Within HSE06, hydrogen substituting for selenium in zinc-blende ZnSe (F-43m) (charge +1, H relaxed off the site) is found to have an interatomic distance from H to each of its 2 nearest Zn among the neighbours of H and of its original site of 1.80 Å, a longitudinal force constant between H and each of the 2 nearest Zn atoms neighboring it or its starting site of 1.5 eV/Å², a distance r(H–Zn) to the 3rd–4th nearest Zn (counting atoms neighbouring H or its initial position) of 3.62 Å and a H–Zn stretching force constant for the 3rd to 4th nearest Zn among the neighbors of H and of its initial site of -0.2 eV/Å².